DFT results

* Ta₃W₂Ru₅ (space group #123): DFT-PBEsol unit-cell parameter a 2.909 Å, c-axis length 17.88 Å, ρ_calc 15.53 g/cc, average nearest-neighbor distance ⟨dNN⟩ 2.705 Å
* Ag₂PdGe (space group #156), pressurized to 5 GPa: DFT-PBE unit-cell parameter a 2.953 Å, c-axis length 8.722 Å, ρ_calc 9.955 g/cc, average nearest-neighbor distance ⟨dNN⟩ 2.683 Å, mean bond length between the Pd site and its 12 nearest neighbours 2.822 Å
* ZnSnS₂ (space group #187): rev-vdW-DF2 unit-cell parameter a 3.842 Å, c-axis length 17.25 Å, ρ_calc 3.738 g/cc, average nearest-neighbor distance ⟨dNN⟩ 2.437 Å, shortest Zn nearest-neighbour distance 2.237 Å, longest Zn–neighbour distance in the first coordination sphere 2.237 Å
* PtPd₂NiGe₄ (space group #6), under biaxial strain of -2.25% in the (001) plane: DFT-PBE unit-cell parameter a 5.590 Å, lattice parameter b 3.552 Å, c-axis length 6.336 Å, ρ_calc 9.995 g/cc, average nearest-neighbor distance ⟨dNN⟩ 2.460 Å, shortest Ni nearest-neighbour distance 2.434 Å
* hexagonal HfB₂: DFT-PBEsol unit-cell parameter a 3.126 Å, c-axis length 3.449 Å, ρ_calc 11.38 g/cc, average nearest-neighbor distance ⟨dNN⟩ 2.035 Å, shortest B nearest-neighbour distance 1.805 Å, longest B–neighbour distance in the first coordination sphere 1.805 Å; vs expt.: a = 3.14, c = 3.47 Å (C32), density 11.2 g/cm³ (AlB2 type, X-ray density)
* HfTa5C6 (space group P-3m1): DFT-PBEsol unit-cell parameter a 3.159 Å, c-axis length 15.47 Å, ρ_calc 14.34 g/cc, average nearest-neighbor distance ⟨dNN⟩ 2.227 Å
* L21 Cu₂CoSn: DFT (r2SCAN) (remark: doubtful: the run may have ended in a false, metastable or unconverged electronic or spin state) unit-cell parameter a 6.023 Å, ρ_calc 9.266 g/cc, average nearest-neighbor distance ⟨dNN⟩ 2.608 Å, shortest Cu nearest-neighbour distance 2.608 Å, longest Cu–neighbour distance in the first coordination sphere 2.608 Å; vs expt.: a = 5.982 Å (Heusler)
* CdGeS₂ (space group #140): rev-vdW-DF2 unit-cell parameter a 8.400 Å, c-axis length 5.866 Å, ρ_calc 3.999 g/cc, average nearest-neighbor distance ⟨dNN⟩ 2.451 Å
* LiW2O4 (space group Fd-3m), at 9 GPa: DFT-PBEsol unit-cell parameter a 8.184 Å, ρ_calc 10.63 g/cc, average nearest-neighbor distance ⟨dNN⟩ 1.831 Å, shortest O nearest-neighbour distance 1.738 Å, longest O–neighbour distance in the first coordination sphere 1.738 Å, relative volume change -4.128 %
* Li3Mn8O16 (space group P-4m2): PBE+U unit-cell parameter a 5.993 Å, c-axis length 8.165 Å
* NbV4C3 (space group P63/mmc), at 5 GPa: DFT (r2SCAN) unit-cell parameter a 2.884 Å, c-axis length 23.66 Å, ρ_calc 6.483 g/cc, average nearest-neighbor distance ⟨dNN⟩ 2.125 Å
* NaMoO₂ (space group #166): DFT-PBEsol unit-cell parameter a 2.826 Å, c-axis length 17.73 Å, ρ_calc 6.133 g/cc, average nearest-neighbor distance ⟨dNN⟩ 2.160 Å; vs expt.: a = 2.92, c = 17.12 Å (α-NaFeO2 type)